orthorhombic NiPtFe2 in Pmmm was studied in vdW-DF-cx, where its calculated band gap equals 0.00 eV.
Within HSE06@PBE, trigonal Cd3S2Se in P31m is found to have a calculated band gap of 1.80 eV.
Hf2ZrCN2 in I4/mmm was studied in GGA-PBE, where its calculated band gap equals 0.00 eV.
Within DFT-LDA, trigonal HgMgSe2 in P3m1 is found to have a calculated band gap of 0.23 eV.
Within r2SCAN+SOC, HgZn3SeTe3 in P3m1 (at 3 GPa) is found to have a calculated band gap of 0.17 eV.
Within GW (G₀W₀@PBE), tetragonal TiMgO3 in P4mm is found to have a calculated band gap of 4.46 eV. As measured, TiMgO3 (geikielite, R-3) has a band gap of 3.7 eV.
Within GGA-PBEsol, monoclinic Ta3Zr4N7 in C2/m is found to have a calculated band gap of 0.00 eV.
Within WC, hexagonal YSbTe4 in P-6m2 (P = 1.5 GPa) is found to have a calculated band gap of 0.00 eV.
orthorhombic PdTi2ZrSi4 in Pmmm was studied in GGA-PBE, where its calculated band gap equals 0.00 eV.
Within GGA-PBEsol, Ba2FeVO6 in Pmm2 (-1.6% uniaxial strain along [100]) is found to have a calculated band gap of 0.00 eV.
hexagonal Ge3Si3N8 in P-6 was studied in GLLB-SC, where its calculated band gap equals 5.15 eV.
tetragonal Hg2Cu10Sb4S13 in I-42m (+1% (001) biaxial strain) was studied in DFT-LDA, where its calculated band gap equals 0.17 eV.
CdSn3Cu2O6 in P4mm (-1.5% biaxial strain in the (001) plane) was studied in PBE+D3(BJ), where its calculated band gap equals 0.00 eV.
trigonal SnAu2InAg in P3m1 (P = 4 GPa) was studied in GGA-PBE, where its calculated band gap equals 0.00 eV.
Within GGA-PBEsol, cubic perovskite BaMoO3 in Pm-3m (+1% biaxial strain in the (110) plane) is found to have a calculated band gap of 0.00 eV.
orthorhombic MoW3O12 in Pmm2 (+2.25% (001) biaxial strain) was studied in HSE06@PBE, where its calculated band gap equals 1.90 eV.